Calculated properties

formula; symmetry; functional; result
Cd2Cr3O8; P-1; r2SCAN+U; net magnetization 0.47 T
CaRuPdGe2; No. 119; r2SCAN; bulk modulus B 109 GPa
Bi2CuAlS5; No. 36; r2SCAN; "mean Bader effective charge Q_B of Bi 1.32 e; mean Bader effective charge Q_B of Cu 0.52 e; mean Bader effective charge Q_B of Al 2.33 e; mean Bader effective charge Q_B of S -1.10 e"
LiSrPO4; P61; r2SCAN shifted to the HSE06 gap; "long-wavelength index of refraction 1.61; ε_∞ 2.59; index of refraction at 589 nm 1.62; optical anisotropy Δn in the long-wavelength limit 0.006; refractive-index anisotropy at 589 nm 0.006; Abbe number 78"
Cs3K3MnCl8; No. 166; r2SCAN+U+rVV10; atomic volume 36 Å³ per atom
Y6Ag5In; No. 65; r2SCAN; "plasma energy 3.27 eV; v_F,rms 4.11 ×10⁵ m/s; interconnect figure of merit ρλ 20.3 ×10⁻¹⁶ Ω m²; minimum unscreened plasma frequency 3.00 eV; largest intraband plasma frequency 3.41 eV; ρλ product along the best axis 19.1 ×10⁻¹⁶ Ω m²"
Nd4N2Se3; No. 15; r2SCAN; valence-band separation E_v1 − E_v2 0.09 eV
Zr4AsTe5; No. 12; r2SCAN+rVV10; "plasma energy 2.33 eV; v_F,rms 4.03 ×10⁵ m/s; interconnect figure of merit ρλ 38.9 ×10⁻¹⁶ Ω m²; minimum unscreened plasma frequency 1.21 eV; largest intraband plasma frequency 3.23 eV; ρλ product along the best axis 20.9 ×10⁻¹⁶ Ω m²"
Sr2PtSi2; No. 12; r2SCAN; "unscreened Drude plasma frequency ħω_p 3.45 eV; smallest principal Drude plasma energy ħω_p 1.81 eV; first (lowest) plasmon energy 13.22 eV; solar absorptance at zero transmittance 52 %; visible transmittance T_vis at a film thickness of 10 nm 39 %; energy width ΔE of the hyperbolic window 0.00 eV"
C12H12BN8Tl; P-1; r2SCAN+rVV10 shifted to the HSE06 gap; "refractive index n at 53° from [010] (λ = 589 nm) 1.80; n(589 nm) at 30° from the a axis 1.82; refractive index at 589 nm at 21° to the c axis 1.86"
C12H34B12N4; P-1; r2SCAN + SOC; "spin splitting of the valence band 0.00 meV; spin-splitting parameter α of the valence band 0.00 eV Å; spin-splitting energy ΔE (CB) 0.00 meV; conduction-band spin-splitting coefficient α 0.00 eV Å"
Mg3ZrCu8; No. 156; r2SCAN; "energy width ΔE of the hyperbolic window 0.00 eV; average interband dielectric loss factor ε″ over the 800–2500 nm band 65"
TiIr4Zn3; No. 139; r2SCAN; average interband dielectric loss factor ε″ over the 800–2500 nm band 16
La2NiRhSn4; No. 38; r2SCAN; "4d orbital population per Rh atom (occupied states) 8.5; normalized first moment of the occupied Rh 4d projected density of states about E_F -2.45 eV; 5s orbital population per Sn atom (occupied states) 1.3; normalized first moment of the occupied Sn 5s projected density of states about E_F -7.76 eV; 5p orbital population per Sn atom (occupied states) 2.7; normalized first moment of the occupied Sn 5p projected density of states about E_F -2.84 eV"
BaLa2Mn2O7; I4/mmm; r2SCAN+U; atomic volume 13 Å³ per atom
Tl2Cu2ZrSe4; No. 12; r2SCAN shifted to the HSE06 gap; "long-wavelength index of refraction 3.34; ε_∞ 11.1; index of refraction at 589 nm 4.54; optical anisotropy Δn in the long-wavelength limit 0.359; refractive-index anisotropy at 589 nm 1.834; energy at which direct absorption first reaches 1 per micrometre 0.79 eV"